DFT results

[PBEsol] PtAl2 (platinum dialuminide) (Fm-3m, cubic), complex formed by interstitial N and a missing Al atom (remark: not checked against measurements; a lower pair with a displaced host atom isn't counted; only metastable, as the same atoms are lower as a pair): ΔEf relative to the most stable N site (Pt-rich limit set by E_f = 0 for a native defect) = 2.36 eV, ΔEf relative to the most stable N site (Al-rich limit set by E_f = 0 for a native defect) = 3.85 eV, defect formation energy relative to the lowest-energy N site, with chemical potentials halfway between their extremes = 2.95 eV